- Y7Pd2S2 (space group Imm2), (010) surface, 7.4 Å film: HSE06 (remark: doubtful: it includes the strain energy of another functional's geometry) surface energy 1.42 J/m2
- Ir2Pt2Ni3 intermetallic (space group C2/m): r2SCAN volume 13.2 Å³/atom
- HfTaSi (space group P4/nmm), (100) surface, 5.7 Å film: PBEsol density of states within about 0.2 eV of the Fermi level 1.054 states/eV per atom
- Y3SbO7 (space group Cmcm), Bi_Sb defect, 1 out of 4: PBEsol theoretical widest gap near the Fermi level 2.020 eV, theoretical gap between filled and empty levels 2.020 eV